DFT results

Q: What does DFT (r2SCAN) give for a (101)-oriented surface of KNi₂S₂ (#139) (slab thickness = 11.0 Å)?
A: The total magnetic moment per atom is 0.39 μB/atom.

Task: estimate the DFT (LDA) result for a (112̄0)-oriented surface of GaAlPSb (#160) (slab thickness = 6.2 Å).
Answer: electron affinity χ 4.95 eV

Q: What does DFT-PBE give for a neutral vacant Zr site (Va_{Zr}) (site 1 of 2) in Zr₂GeSiO₈ (#82) (24 atoms per supercell) (remark: doubtful)?
A: The net spin magnetic moment per cell is 4 μB and the largest local magnetic moment (spin contribution) is 0.471 μB.

Q: What does r2SCAN+D4 give for N replacing O (N_{O}) in anti-CdCl2-type Cs₂O (dopant: N, 25%) (remark: doubtful)?
A: The calculated largest energy gap near the Fermi level is 0.519 eV.
In the lab, undoped Cs2O (R-3m) shows a band gap of 2.0 eV (approximate).

Task: estimate the LDA+SOC result for a 2D sheet of ZrTe₂ (#164) (2 ML).
Answer: calculated bandgap energy 0.00 eV

Task: estimate the DFT-PBEsol result for a neutral vacant O site (Va_{O}) (site 4 of 6) in MgZn₅O₆ (#156) (pure-element reservoirs, 36-atom supercell).
Answer: E_f 3.81 eV

Q: What does MACE-MPA-0 (machine-learned potential) give for a (112̄0)-oriented surface of Ge₅Sn (#156) (4.1 Å thick hydrogen-passivated film)?
A: The γ (relative to bulk and molecular H₂) is 0.278 J/m².

Task: estimate the PBE0@PBE result for neutral He in an interstitial position (Heᵢ) in ZrO₂ (#62) (24 atoms per supercell).
Answer: calculated largest energy gap near the Fermi level 7.021 eV and calculated energy gap between occupied and unoccupied states 7.021 eV
Experimentally, undoped ZrO2 (phase not stated) has a band gap of 5.8 eV.

Q: What does DFT (r2SCAN) give for a neutral Zn vacancy (4-fold site) in Ni3Zn2O8 (P63mc) (26-atom cell)?
A: The mean outward NN displacement Δr around the defect is 0.020 Å and the maximum host-atom displacement is 0.032 Å.

Task: estimate the DFT-PBE result for neutral interstitial Al (Alᵢ) in Ga₅AlN₆ (#8) (24 atoms per supercell).
Answer: maximum host-atom displacement 1.898 Å

Task: estimate the r2SCAN+D3(BJ) result for a 2D sheet of W₂MoS₅Se (#8) (2 ML) (remark: doubtful).
Answer: ionisation energy 5.14 eV

Q: What does DFT-PBE give for the (110) surface of NaPtInPb (F-43m) (4.9 Å film)?
A: The N(E) within ~0.2 eV of EF is 0.403 states/eV per atom.